## ThFeAsN (space group P4/nmm), (102) surface
r2SCAN results
surface energy γ: 0.96 J m⁻²

## spinel Y$_2$MgS$_4$
derived from HSE06, and from the study of doping limits (r2SCAN, against HSE06's band edges) results
energy difference between the n-type and p-type doping limits: 2.67 eV

## 9R perovskite barium metasilicate, iron incorporated on the silicon sublattice ($\mathrm{Fe_{Si}}$)
the study of a defect (r2SCAN, against HSE06's band edges) results
formation energy of the defect with the Fermi level at mid-gap, under growth conditions that favour it: -2.47 eV

## Sc2TiO5 (space group Pnma)
HSE06 results
calculated smallest direct gap: 5.20 eV

## TaPt$_6$Zn (space group P4/mmm)
r2SCAN results
volume per atom: 15.2 Å³/atom

## TiMoAl$_6$ (space group P4/mmm), helium interstitial ($\mathrm{He_{i}}$)
r2SCAN results
binding energy E$_b$ of one inserted He atom: -3.99 eV
lattice volume expansion due to a single helium interstitial: 8.2 Å^3
change in the cell's net magnetic moment due to a single helium interstitial: 0.00 μB

## AsTe (space group Fm-3m)
r2SCANh results
volume per atom: 25.4 Å³/atom

## Ho$_2$NiIn (space group P4/mmm)
r2SCAN results
current spin polarization P (majority minus minority): 0.00 %
lowest Drude plasma frequency in any crystal direction: 4.82 eV
ħω_p (largest principal component): 4.99 eV
bulk resistivity times mean free path, ρ$_{0λ}$: 13.4 10⁻¹⁶ Ω m²
ρλ along the best axis: 13.1 10⁻¹⁶ Ω m²
resistivity scaling figure of merit ρ$_0$ × λ (worst axis): 14.0 10⁻¹⁶ Ω m²

## Cd$_3$Mo(H$_2$PO$_3$)$_8$·4H$_2$O (space group P1)
r2SCAN+rVV10 results
volumetric mass density: 2.95 g/cm^3
E$_{hull}$ (compound itself excluded from the hull): 65 meV/atom
crystal binding energy relative to isolated atoms: 4.15 eV atom⁻¹

## LuBiO$_3$ (space group R3c)
HSE06 results
calculated smallest direct gap: 4.64 eV
calculated E$_g$^SOC: 4.08 eV
volumetric mass density: 9.11 g/cm^3
E$_{hull}$ (compound itself excluded from the hull): 45 meV/atom

## Nb$_3$S$_2$ (space group I4/mmm)
rev-vdW-DF2 results
volumetric mass density: 6.65 g/cm^3
E$_{hull}$ (compound itself excluded from the hull): 72 meV/atom
density of states at the Fermi energy: 0.42 per eV per atom

## Fe$_{17}$Ni$_{12}$ (space group I-43m)
r2SCAN results
shear modulus: 62 GPa
Young's modulus (Y): 168 GPa